When decomposition of adsorbed Ru(CO)2 to adsorbed Ru(CO) and adsorbed CO on Ru(0001) with 3.9 preadsorbed N atoms per nm² (lateral cell area: 1.02 nm²) is calculated with rev-vdW-DF2 (remark: this method puts whole depositions too far uphill; the search may have missed a lower arrangement of the layer), the ΔE_rxn (species adsorbed separately) is 0.22 eV.

We ran r2SCAN+rVV10//rev-vdW-DF2 on the reaction Ni(CH3N(CH3)CHCH(CH3)O)(dmap)* → Ni(dmap)* + CH3N(CH3)CHCH(CH3)O* on Ni/Si-terminated NiSi(111) (dmap: 1-dimethylamino-2-propoxide) (remark: this method puts whole depositions too far uphill) and found that its ΔE_rxn (species adsorbed separately) is -2.04 eV.

When the surface reaction MoO2I2_ads → MoO2I_ads + I_ads on Mo(110) with 10.7 × 10¹⁴ cm⁻² of preadsorbed O (lateral cell area: 1.12 nm²) is calculated with optB88-vdW//rev-vdW-DF2 (remark: this method puts whole depositions too far uphill; the layer rearranges into a higher form than its reference, and a lower one may exist; it may split as it lands; the layer has a lower arrangement that the search missed), the ΔE_rxn (species adsorbed separately) is -0.60 eV.

When the reaction O-H* + HfCl4 → O-HfCl3* + HCl on a-MoO3 with 4.1 OH/nm² (Mo native oxide model) (slab cell with a surface area of 1.46 nm²) is calculated with r2SCAN+rVV10 (remark: not checked against measurements; one patch of a glass that a learned potential made), the final-state energy with products adsorbed, relative to reactants at infinite separation is -0.78 eV, the reaction energy from the separated reactants to the separated products is -0.17 eV and the desorption energy of the gaseous by-product is 0.61 eV.

When the reaction MoOF4 → MoOF3* + F* (opening one of the surface's Si-O bonds) on amorphous SiO2 with 4.1 OH per nm² (1.45 nm² cell) is calculated with HSE06-D3(BJ)//r2SCAN+rVV10 (remark: not checked against measurements; one patch of a glass that a learned potential made; the slab has a lower form), the final-state energy with products adsorbed, relative to reactants at infinite separation is -1.36 eV.

When the loss of one H atom from adsorbed COOH to the Ir(111) surface, leaving CO2* and H* is calculated with optB88-vdW//rev-vdW-DF2 (remark: not checked against measurements), the ΔE_rxn (species adsorbed separately) is 0.20 eV.

When the ligand dissociation step AlH(Me-amd)(ad) → AlH(ad) + Me-amd(ad) on rhodium (111) (Me-amd: N,N'-dimethylacetamidinate) is calculated with optB88-vdW//rev-vdW-DF2 (remark: this method puts whole depositions too far uphill), the ΔE_rxn (species adsorbed separately) is 0.70 eV.

We ran r2SCAN+rVV10//rev-vdW-DF2 on dissociation of adsorbed CH2CHCH2 into adsorbed CH2CHCH and an adsorbed H atom on Si-terminated MnP-type RhSi(011) (axes b < a < c) (remark: not checked against measurements) and found that its ΔE_rxn (species adsorbed separately) is 0.05 eV.